Simulation summary

shorted capacitor of monoclinic (P21/c) ZrO2 (001) between Ti-ended TiN(111) electrodes, 8 cation planes thick, clamped to the polar phase's lattice, twofold axis a along the polar phase's long axis, rock-salt TiN strained to fit the film, abrupt single-domain model by LDA on r²SCAN+rVV10 geometries (remark: not checked against measurements) -> out-of-plane electric field in the film (magnitude) 0.0 MV/cm